Computed values

tetragonal SrRhPtSi2 (I-4m2, #119) / r2SCAN / Vzz at the Sr nucleus -2.75 ×10²¹ V/m² / quadrupole asymmetry parameter for strontium 0.00 / Sr NQCC (absolute value) 20.3 MHz / highest nuclear quadrupole resonance frequency of strontium 3.38 MHz / Vzz at the Rh nucleus -3.85 ×10²¹ V/m² / quadrupole asymmetry parameter for rhodium 0.00
BaAl2Si2O8 (P21/c) / r2SCAN / energy above the ground-state hull 0.0 meV atom⁻¹ / energy of cohesion 6.45 eV atom⁻¹ / density 3.33 g cm⁻³ [measured: density 3.34 g/cm³ (paracelsian, X-ray density)]
monoclinic NH4V3O8 (P2_1/m, #11) / r²SCAN+rVV10 / mh* (∥ b) 6.1 m0 / effective mass of holes in the a direction 6.3 m0 / out-of-plane hole effective mass (⊥ ab) 41 m0
TaNbWMo3 (P21/m) / r2SCAN / shortest Mo–Mo bond length 2.70 Å / shortest W–W bond length 2.72 Å / minimum niobium–molybdenum bond distance d_min 2.77 Å / minimum tantalum–molybdenum bond distance d_min 2.77 Å
RbPa(BO3)2 (C2/c) / r²SCAN + spin-orbit coupling / valence-band spin splitting Δv 0.00 meV / valence-band spin-splitting coefficient α 0.00 eV Å / conduction-band spin splitting Δc 0.00 meV / linear spin-splitting coefficient of the conduction band 0.00 eV Å
cubic AgAuTe (F-43m, #216) / r2SCAN / mean atomic volume 23.9 A^3/atom
Fe2MnGa (I4/mmm) / r2SCAN / imaginary dielectric function ε2 (interband only) at 0.5 eV 41 / imaginary dielectric function ε2 (interband only) at 0.75 eV 38 / imaginary dielectric function ε2 (interband only) at 1 eV 25 / imaginary dielectric function ε2 (interband only) at 1.25 eV 22 / imaginary dielectric function ε2 (interband only) at 1.5 eV 21 / imaginary dielectric function ε2 (interband only) at 2 eV 15
Y2ZnO4 (Fd-3m) / r2SCAN / Vzz at the Y nucleus 1.06 ×10²¹ V/m² / quadrupole asymmetry parameter for yttrium 0.00 / Vzz at the Zn nucleus 0.00 ×10²¹ V/m² / Vzz at the O nucleus 5.67 ×10²¹ V/m² / quadrupole asymmetry parameter for oxygen 0.00 / O NQCC (absolute value) 3.51 MHz
orthorhombic CH3N2ORb (Pbca, #61) / r²SCAN+rVV10 / bulk modulus K 26 GPa
tetragonal YSc2GeC (P4/mmm, #123) / r2SCAN / imaginary dielectric function ε2 (interband only) at 3 eV 15 / imaginary dielectric function ε2 (interband only) at 5 eV 7.4
C12H8INO2 (Fdd2) / HSE06 / computed bandgap energy 2.54 eV
orthorhombic CaPtSi2 (Cmcm, #63) / r2SCAN / wavelength of the reflectance dip 560 nm / reflectance at the local minimum of the reflection spectrum 36 %
tetragonal LiCmMo2O8 (I-4, #82) / r2SCAN / electron eff. mass (ab plane) 1.8 m0 / electron mass parallel to the c-axis 9.6 m0
tetragonal BaAgIn2Ga (I4mm, #107) / r2SCAN / CIELAB lightness L* 80 / CIE 1976 a* coordinate 3 / b* 0.00 / chroma C* 3
Pt3CuAl (Cmcm) / r2SCAN / N(EF) 0.38 per eV per atom
Co2AuZn3 (Cmmm) / r2SCAN / optical reflectivity R at 450 nm 53 % / optical reflectivity R at 550 nm 54 % / optical reflectivity R at 633 nm 52 % / optical reflectivity R at 650 nm 51 %